Formula; Space group; Method; Remark; Axial strain εa (%) at a volume strain of 1%; Δc/c (%) per 1% ΔV/V
tetragonal Fe8Co; I4/mmm, tetragonal; DFT (r2SCAN); -; 0.37; 0.26
tetragonal CuCrTeO6; P4_2nm, tetragonal; DFT (r2SCAN); In frozen waves, with the same functional and other k-points, the mode nearest to the one at 33 cm⁻¹ lies at 56, so that frequency is doubtful; 0.41; 0.18